Simulation summary

With DFT (PBEsol), we obtain for Cs substituting for K in K2LiScCl6 (I4/m) (1 in 10) a calculated largest E_g near the Fermi energy of 3.879 eV and a calculated occupied-unoccupied gap of 3.879 eV.
Calculations on Ni5As (C2/m, no. 12) with DFT (LDA) yield a density of electronic states g(E) within roughly 0.4 eV on either side of the Fermi level of 1.288 states/eV per atom.
With SOGGA, we obtain for Li_{Ni} in In3Ni2 (P-3m1, no. 164) (1 in 12) a density of electronic states g(E) within roughly 0.4 eV on either side of the Fermi level of 0.339 states/eV per atom.
With hybrid DFT (HSE06), we obtain for Sc_{Ag} in Ag3Pt (Pm-3m, no. 221) (1 in 24) (remark: doubtful: it includes the strain energy of another functional's geometry) a substitution energy E_sub of -2.69 eV.
Calculations on the Ni2Pt5Co2Fe(1 1 0) surface (P4/mmm, no. 123) (3.8 Å film) with hybrid DFT (HSE06) (remark: doubtful: it includes the strain energy of another functional's geometry) yield a surface energy per unit area of 2.00 J m⁻².
Calculations on a sheet of ZrTeHI (R3m) (1 layer) with HSE06+D3(BJ) yield a conduction-band effective mass of 1.34 m0.
Calculations on the AgIrGe2(1 0 0) surface (Pmn21, no. 31) (7.4 Å film) with optB88-vdW (remark: doubtful: it includes the strain energy of another functional's geometry) yield a surface energy per unit area of 0.89 J m⁻².
With DFT (r2SCAN), we obtain for the AgNiMg2(1 1 0) surface (P4/mmm, no. 123) (19.5 Å film) an average distance from each atom to its closest neighbor of 2.660 Å, a film thickness measured between the outermost atomic centers of 17.64 Å and a minimum nearest-neighbour distance of 2.471 Å.
With r2SCAN+rVV10, we obtain for neutral V_{O} (site 2 of 4) in W2InCuO8 (P2, no. 3) (24-atom cell, from the pure elements) a formation enthalpy of 5.22 eV.
Calculations on a neutral Cu vacancy (next to 6 Cu and 6 Pt) in Pt2Cu3 (P42/m) (40-atom cell) with optB88-vdW yield a density of electronic states g(E) within roughly 0.4 eV on either side of the Fermi level of 0.649 states/eV per atom.
With hybrid DFT (HSE06), we obtain for Li substituting for Ni in Ni2SiO4 (Fd-3m) (1 in 8) a calculated largest E_g near the Fermi energy of 2.692 eV, a calculated occupied-unoccupied gap of 0.000 eV, a total spin moment per cell of 13 Bohr magnetons and a highest spin moment of any atom of 1.690 Bohr magnetons.
Calculations on NiRhVTa5 (Pmm2, no. 25) with DFT (PBEsol) yield a longitudinal wave speed c_L in a polycrystal of 4.992 km/s, a polycrystalline transverse sound velocity of 2.663 km/s and an elastic Debye temperature θ_D of 353.1 K.
Calculations on a (110) thin film of Ru2TiSi (about 15 Å thick) with hybrid DFT (HSE06) yield a work function of 4.24 eV.
Calculations on a neutral N interstitial in Pt9Sn2Sb (P4/mmm) (24-atom cell, from the pure elements) with DFT (r2SCAN) yield a formation enthalpy of 4.03 eV.
Calculations on Co substituting for Ni (next to 2 In, 8 Ni and 2 Ta) in TaNi6In (P4/mmm) (1 in 24) with DFT (r2SCAN) yield a density of electronic states g(E) within roughly 0.4 eV on either side of the Fermi level of 0.603 states/eV per atom.
Calculations on Al_{Si} (next to 6 Ni and 2 Si) in Ni4GeSi3 (Cmc21, no. 36) (8.33% Al) with HSE12 yield a density of electronic states g(E) within roughly 0.4 eV on either side of the Fermi level of 0.181 states/eV per atom.
Calculations on NiMnPdCo (C2/m, no. 12) with PET-OMat-S (machine-learned potential) yield a V/N of 12.7 Å3/atom.
With BEEF-vdW, we obtain for the Zn6CuZr2(0001) surface (P-3m1, no. 164) (11.0 Å film) a work function of 4.59 eV.
With MS0, we obtain for Pt2VTa (C2/m, no. 12) (remark: doubtful: it includes the strain energy of another functional's geometry) a formation energy from the elements of -0.72 eV/atom.
With DFT (r2SCAN), we obtain for S_{B} (7-fold site) in alpha-rhombohedral B (2.08% S) a unit cell dimension c of 12.50 Å and a relative change in mean atomic volume of 4.003 %.
Calculations on neutral Li_{i} in YF3 (P-3c1, no. 165) (24-atom cell) with DFT (r2SCAN) yield a total spin moment per cell of 1 Bohr magnetons and a highest spin moment of any atom of 0.153 Bohr magnetons.
With DFT (PBEsol), we obtain for MoPt2-type Pt2W a density of electronic states g(E) within roughly 0.4 eV on either side of the Fermi level of 0.517 states/eV per atom.
Calculations on Mg_{Li} in CdLiPSe4 (I-4, no. 82) (1 in 5) with DFT (PBEsol) yield a substitution energy E_sub of 0.85 eV.
With DFT (r2SCAN), we obtain for the (110) surface of CrNi5Zn4 (P4/mmm) (5.5 Å film) a spin polarization near E_F of 29.65 % and a highest spin moment of any atom of 3.585 Bohr magnetons.
With HISS+SOC, we obtain for a two-dimensional structure of ZrTeS4 (P2/m, no. 10) (2 layers) an ionisation energy of 6.47 eV.
With MACE-MPA-0 (machine-learned potential), we obtain for MnAgBr3 (C2/m, no. 12) a formation energy from the elements of -0.78 eV/atom.
With DFT (r2SCAN), we obtain for the PdPtZrMg(1 1 0) surface (F-43m, no. 216) (11.4 Å film) an average distance from each atom to its closest neighbor of 2.736 Å, a film thickness measured between the outermost atomic centers of 9.461 Å and a minimum nearest-neighbour distance of 2.657 Å.
With DFT (PBEsol), we obtain for MgIr2Zn6 (R-3m) a calculated bandgap of 0.00 eV.
Calculations on ZnCd3S4 (R3m, no. 160) with hybrid DFT (HSE06) yield a calculated bandgap of 2.22 eV.
Calculations on Hg8Cd2SeS3Te6 (Pm, no. 6) with PET-MAD-S 1.6 (machine-learned potential) yield a V/N of 31.9 Å3/atom.
Calculations on NiCu3Sr2As4 (P-4m2, no. 115) with r2SCAN+rVV10 yield a density of electronic states g(E) within roughly 0.4 eV on either side of the Fermi level of 0.408 states/eV per atom.
With DFT (r2SCAN), we obtain for the InAg2Sr2(1 0 0) surface (C2/c, no. 15) (10.2 Å film) a work function of 2.49 eV.